We ran r2SCAN on an additional Ar atom in a-Ti35Al15N50 (ensemble average over cells) (remark: not checked against measurements; a site's energy may be too low, if the glass itself settled; a cell of the glass isn't fully settled; a most stable site has a host atom moved to another place, and a lower one may have been missed; the glass itself settled at a site, which makes this unsure; a learned potential made the glass) and found that its zero-point correction to the solution energy at the most stable site (from Ar gas) is 0.04 eV.
When a surface Ta atom (bonded to 10 Ta, and to Cl and Si of the adsorbate; 0.1 Å above the adsorbate-free surface's top heavy atom) beside the adsorbed product of the step SiH2Cl* → SiH2* + Cl* (earlier: SiH2Cl2 dissociates at its bond to Cl) on bare Ta(110) (coverage 0.81 per nm²) is calculated with r²SCAN on r²SCAN+rVV10 geometries (remark: the product may have lower forms), the Ta Bader charge (ground state) is 0.29 e and the final-state Bader charge of Ta, including the core-hole charge is -0.43 e.
When CH3C(CH)CH on the θ-CuAl2(101) surface terminated by Al and Cu is calculated with optB88-vdW//rev-vdW-DF2 (remark: the same calculation in rev-vdW-DF2 missed its lab check; the surface itself rearranges), the ΔE_form (ref. CH4(g) and H2(g)) is 3.95 eV.
We ran r²SCAN molecular dynamics on one impact of a neutral 25 eV Ar atom on free monolayer of h-BN (incident along the normal, aimed at a point 0.1 Å from the highest B atom, on a line that passes 0.10 Å from B at the top and 1.38 Å from N at the top, slab at 0 K, depths below the host's highest atom, negative above it) (remark: one trajectory, not a mean) and found that its kinetic energy of the projectile at t = 72.9 fs is 0.62 eV and its kinetic energy of the projectile at t = 107.4 fs is 0.83 eV.
We ran r²SCAN-D4/SMD//B3LYP-D4 on the SiH3-SiH3 + HF reaction in water (Si–Si cleavage, cluster model of Si) (microsolvated by 6 extra waters, 1 mol/L etchant, associative route) (remark: this method missed its lab check) and found that its ΔG‡ at 25 °C (maximum rise in G from the reactants or any prior minimum) is 96.3 kJ mol⁻¹ and its decadic logarithm of the Eyring–Polanyi rate per bond in s⁻¹ at 25 °C with etchant at 1 mol dm⁻³ is -4.1.
When [ZnBr2(H2O)2]⁰(aq) (T-4 geometry, singlet spin state) is calculated with ωB97M-V/SMD//B3LYP-D4 with 12 explicit outer waters (remark: a structure keeps a stray imaginary mode), the net intrinsic atomic orbital charge of the outer-sphere water molecules is 0.21 e.
We ran PBEsol on rescaled r²SCAN geometries (VASP) on indium on a gold site at a coherent twin boundary (CTB) on (111) in gold [Fm-3m, cubic] (remark: not checked against measurements) and found that its segregation energy at the site closest to the fault plane (negative = bound) is -0.049 eV.
We ran HSE06 on a substitutional Ge impurity at the Hf site (Ge_Hf) in hafnium zirconate [Pc, monoclinic] (spin magnetic moments of 1 and 0 μB in charge states -1 and -2, respectively) (remark: one charge is never the lowest (negative U); such energies were too low in their lab check) and found that its photon energy of vertical emission on electron capture at charge -1, if radiative is 0.76 eV and its E_abs for electron photoemission to the conduction band from q = -2 (vertical) is 3.30 eV.
We ran r²SCAN on r²SCAN+rVV10 geometries on a substrate-free TiO2 film (tetragonal rutile, P42/mnm) with (110) orientation and 6 layers of cations (2×1 surface cell, unpassivated surfaces, 2 Y_Ti and 1 V_O per 38 Å² supercell, dopants in the central layers of the slab) (remark: not checked against measurements) and found that its solution energy (taking up bixbyite Y2O3 and giving off rutile TiO2) is 0.809 eV per Y and its magnitude of the change in the vacuum-level step ΔE_vac due to doping is 0.66 eV.
We ran binary-encounter-Bethe (BEB) theory on G0W0 levels//ωB97X-D3(BJ) on gaseous AsCl (name: arsenic monochloride) (remark: not checked against measurements) and found that its ionization rate constant K_iz for Maxwellian electrons at T_e = 2 eV is 3.4e-16 m³/s, its ionization rate constant K_iz for Maxwellian electrons at T_e = 3 eV is 2.4e-15 m³/s, its ionization rate constant K_iz for Maxwellian electrons at T_e = 5 eV is 1.4e-14 m³/s and its ionization rate constant K_iz for Maxwellian electrons at T_e = 10 eV is 6.4e-14 m³/s.
When Zr on Y's site next to interstitial H in cubic Y2O3 [Ia-3] (charge -1, spin 1/2, on the Y site with 6 O at a mean 2.28 Å, about C1 symmetry, nucleus: Zr with 6 O at 2.15 to 2.26 Å, part of the defect and with the most spin) is calculated with r²SCAN on HSE06 geometries (remark: not checked against measurements), the C_Q(⁹¹Zr) is -34.4 MHz.
When the reaction Pt(MeCp)(CH3)2* → Pt(CH3)2* + (MeCp)* on Pt(111) is calculated with harmonic transition-state theory on r²SCAN+rVV10//rev-vdW-DF2 (remark: the same calculation in rev-vdW-DF2 missed its lab check on barriers; an adsorbate's ring lies on the surface, and has nearly left its metal), the log10(k_f/s⁻¹) at 200 °C is 9.3, the log10(k_f/s⁻¹) at 300 °C is 10.1 and the log10(k_f/s⁻¹) at 400 °C is 10.7.
We ran LAK on r²SCAN geometries on a Ga atom (bonded to 5 O at 1.87 to 2.04 Å) in amorphous In-Ga oxide (In:Ga = 2:1) (defect-free, quenched sample 6) (remark: such values missed their lab check; a learned potential made the glass) and found that its NQCC C_Q for Ga-71 is 9.3 MHz.
When an O dangling bond (backed by one Si) with added F near the interface of SiO2 on Si(001) (within non-crystalline SiO2, 4.0 Å from interface no. 1) is calculated with r2SCAN (remark: one site in one model; the site was built around H, so may be tight; a lower structure may be missing; the passivant doesn't stay bonded at the defect; the defect moves or rebonds away from this site; not checked against measurements), the ΔE_pass (molecular F2 reference, E_F at Si midgap, negative if exothermic) is -1.37 eV and the reaction energy ΔE of defect + HF → passivated defect + 1/2 H2 (Fermi level at Si midgap, negative when exothermic) is 1.45 eV.
When gaseous SeH(NEt2) (name: (diethylamido)hydridoselenium) is calculated with binary-encounter-Bethe (BEB) theory on Hartree-Fock orbitals with an ωB97M-V threshold (remark: not checked against measurements), the total EI cross section (70 eV) is 17.4 Å², the total EI cross section (100 eV) is 16.8 Å², the total EI cross section (200 eV) is 13.1 Å², the total EI cross section (500 eV) is 7.60 Å² and the total EI cross section (1000 eV) is 4.58 Å².
When a Zn atom (bonded to 4 O; 2.89 Å from the defect) at interstitial H (charge +1; as a hydroxyl; nearest metals In at 2.5 Å, Zn at 2.5 Å, Zn at 2.6 Å, Zn at 2.8 Å and Zn at 2.8 Å) in amorphous In-Zn oxide (In:Zn = 1:5) is calculated with r2SCAN (remark: not checked against measurements; a learned potential made the glass; includes a lasting rearrangement of the glass; without the cell's charged background, about 0.2 eV higher per unit of positive charge; with the core hole its sign may differ), the initial-state Zn 1s core-level shift (CLS) from the mean Zn binding energy in the defect-free film is -0.28 eV and the initial-state Zn 1s core-level binding energy shift relative to the same atom in the defect-free structure is 0.07 eV.
When the etch step (*NH)(*O)SiF2 + HF(g) + HF(g) → (*NH)SiF3 + *OH + HF(g) (HF breaking the Si-O back bond, with a second HF as the proton's relay; once the site has reacted with 1 HF) on amorphous Si2N2O with 1.7 NH2, 3.4 OH and 3.4 NH per nm² (at the Si that starts bonded to F at 1.58, F at 1.60, O at 1.62 and N at 1.68 Å, whose 1.62 Å bond breaks, 1.18 nm² cell) is calculated with r²SCAN+rVV10 (remark: not checked against measurements; one patch of a glass that a learned potential made; one site of one small amorphous model; the surface is metastable, as it has a lower form), the net energy change from separated reactants to separated products at the best site located is -0.74 eV.
When MoF6* → MoF5* + F* on Mo(110) precovered with 3.6 CH3/nm² (lateral cell area: 1.12 nm²) is calculated with harmonic transition-state theory on rev-vdW-DF2 (remark: this method missed its lab check on clean surfaces' barriers; it may split as it lands; the saddle is mainly another motion than the bond's breaking; may be too fast, as any rise to the separated fragments isn't counted; further bonds break past the saddle), the log10(k_f/s⁻¹) at 200 °C is 6.5, the log10(k_f/s⁻¹) at 300 °C is 7.6 and the log10(k_f/s⁻¹) at 400 °C is 8.4.
We ran LDA on PBEsol geometries on a-W54B36N10 (from a melt-quench simulation) (remark: some light atoms bonded to each other; a learned potential made the glass) and found that its Fermi-level density of states is 0.40 states/(eV atom).
We ran r²SCAN with semicore states on an O atom (bonded to 4 In at 2.14 to 2.43 Å) in amorphous In-Ga-Zn oxide (In:Ga:Zn = 10:1:1) (defect-free, quenched sample 5) (remark: such values missed their lab check; a learned potential made the glass) and found that its electric quadrupole coupling constant C_Q of the O-17 nucleus is -2.09 MHz.
When the ligand transfer F* + SiH4 → H* + SiH3F, which hands H to a top Hf atom (originally bonded to 5 F and 3 O) on fluorinated monoclinic HfO2(-111), with 18.3 F per nm² (1.31 nm² cell) is calculated with transition-state theory on HSE06-D3(BJ)//r²SCAN+rVV10 (remark: r2SCAN+rVV10 missed its lab check on barriers; the products lie above the transition state; the starting site has a lower form; the surface is metastable, as it has a lower form), the log10 of the gas-surface reaction rate per open site in s⁻¹ at 1 Torr and 150 °C, gas phase as the initial state is -7.7, the log10 of the gas-surface reaction rate per open site in s⁻¹ at 1 Torr and 250 °C, gas phase as the initial state is -5.9, the log10 of the gas-surface reaction rate per open site in s⁻¹ at 1 Torr and 350 °C, gas phase as the initial state is -4.6, the lg(k/s⁻¹) at 150 °C, reactant already adsorbed is -1.8, the lg(k/s⁻¹) at 250 °C, reactant already adsorbed is 0.6 and the lg(k/s⁻¹) at 350 °C, reactant already adsorbed is 2.3.
We ran r2SCAN on interstitial O (O_i) in Al1 N1 Ti2 [P6_3/mmc, hexagonal] (1 bar O2 atmosphere, in the absence of compound formation) (remark: not checked against measurements; beyond the dilute limit, so only a formal value) and found that its log10 of the equilibrium concentration of dissolved O in atoms per host atom at 100 °C is 45.5, its log10 of the equilibrium concentration of dissolved O in atoms per host atom at 400 °C is 22.9 and its log10 of the equilibrium concentration of dissolved O in atoms per host atom at 800 °C is 12.5.
We ran RPBE at r²SCAN's lattice on P on Si's site next to a vacancy of Si in 3C-SiC [F-43m] (3C polytype, charge 0, Cs symmetry) (remark: the ground state's spin is unsure) and found that its minimum P-C bond distance at the defect site is 1.760 angstrom.
We ran transition-state theory on PBEsol with r²SCAN+rVV10's prefactor on a single Ni adatom on Ag(111) with both in-plane lattice constants reduced by 3% (remark: not checked against measurements; only a scale, as the barrier is under 3 kT) and found that its single-path hopping rate in the most favourable direction at 25 °C is 2.4e+11 s⁻¹, its single-path hopping rate in the most favourable direction at 100 °C is 3.7e+11 s⁻¹, its single-path hopping rate in the most favourable direction at 250 °C is 5.9e+11 s⁻¹ and its single-path hopping rate in the most favourable direction at 400 °C is 7.8e+11 s⁻¹.